First-principles data

Formula; Symmetry; System; Theory; Remark; Density of electronic states g(E) within roughly 0.4 eV on either side of the Fermi level [states/eV per atom]
Nb₃Ti; No. 225; Ti_Nb⁰ center (next to 8 Nb), 32 atoms/cell; v2-sregTM; -; 1.659
Ag₃Pd₂Pt; No. 164; Cu_Pd center (next to 6 Ag and 6 Pd), 25% Cu-doped; DFT-r2SCAN; doubtful; 0.442
SrAg2Zn; R3m; neutral Ag interstitial, 32-atom cell; DFT-PBEsol; -; 0.429
GeMoZr; No. 62; -; DFT (LDA); -; 0.498
PtNi2Ga; I-4m2; neutral Ni vacancy (site 1 of 2), 32-atom cell; DFT-r2SCAN; -; 1.117
NbMo5Ir2; P-4m2; neutral Mo vacancy (site 2 of 2), 32-atom cell; DFT-HSE06; -; 0.808
TiPtNi3Al5; P1; neutral Ni vacancy (next to 8 Al, 2 Ni and 2 Pt), 30-atom cell; r2SCAN+rVV10; -; 0.457
Ag₆Al; No. 148; v_Al⁰ center, 28 atoms/cell; DFT-HSE06; -; 0.250